DFT results

[r2SCAN meta-GGA] Ta2BeSi2 in P4/mbm, #127: net magnetic moment μ = 0.00 Bohr magnetons per atom
[r2SCAN meta-GGA] (0001) Mn2Co3Ga surface in P-3m1, #164: surface formation energy = 2.45 J m-2
[r²SCAN+U+rVV10] Cu2O in P21/m, (10-1) surface (remark: may be polar): surface formation energy = 1.03 J m-2
[r²SCAN+rVV10] SrLu2Hf4S12 in P-31m, #162: net magnetic moment μ = 0.00 Bohr magnetons per atom
[HSE06 hybrid DFT] Zr2N2Po in C2/c, #15: theoretical bandgap energy = 0.92 eV
[r2SCAN meta-GGA] BaCaBe4N4 in P4/nbm, #125: theoretical smallest direct band-gap energy Eg,dir = 1.99 eV
[r2SCAN meta-GGA] HfInB in P-3m1, #164: ρ = 10.33 g/cm^3, formation energy ΔEcp relative to the most competing phases = 90 meV per atom, energy of cohesion = 5.59 eV per atom, total DOS at the Fermi energy = 0.47 per eV per atom
[r²SCAN with the RPA's correction] SrIr2Si2 in I4/mmm, #139, neutral vacant Sr site: RPA-corrected strontium vacancy formation energy = 3.66 eV
[r2SCAN meta-GGA] Ca3SnTe5 in I-4m2: theoretical bandgap energy = 0.09 eV
[r2SCAN meta-GGA] Sc3Cu2Ga in Fd-3m: heat of formation = -0.36 eV per atom
[r2SCAN meta-GGA] ErMgPd in P-62m: V/N = 21.0 Å³/atom
[r²SCAN+rVV10] Be2SnGeP4 in P222_1, #17: heat of formation = -0.31 eV per atom
[r2SCAN meta-GGA] B3AsO6 in Cc, #9: shear modulus = 7 GPa, Young's modulus of elasticity = 18 GPa
[r2SCAN meta-GGA] (001) Mg2Ir surface in I4/mmm, #139: vacuum work function = 3.15 eV
[r²SCAN+U] K2CuV2O8 in P2_12_12, #18: V/N = 15.5 Å³/atom
[r2SCAN meta-GGA] Sr3P2O in P4/mbm, (110) surface: surface formation energy = 0.75 J m-2
[r2SCAN meta-GGA] RaCoAl4 in Pmma, #51: B0 = 56 GPa
[r2SCAN meta-GGA] half-Heusler LiInSn in F-43m: heat of formation = -0.30 eV per atom
[HSE06 hybrid DFT] HgCd2SiO5 in P4/nmm, #129: theoretical smallest direct band-gap energy Eg,dir = 2.21 eV, theoretical E_gap with SO coupling = 1.96 eV
[r2SCAN meta-GGA] Ag2RuNbO6 in C2, #5: V/N = 13.5 Å³/atom
[r2SCAN meta-GGA] MgHf4N5 in I4/m: B0 = 258 GPa
[r2SCAN meta-GGA] BaScO2 in P4/nmm, #129: heat of formation = -2.92 eV per atom
[r²SCAN+U] Sr5V3O13 in P-6, #174, spin polarization neglected: heat of formation = -2.99 eV per atom
[r2SCAN meta-GGA] BaPd in Cmcm, #63: ρ = 6.61 g/cm^3, energy of cohesion = 3.65 eV per atom, total DOS at the Fermi energy = 0.14 per eV per atom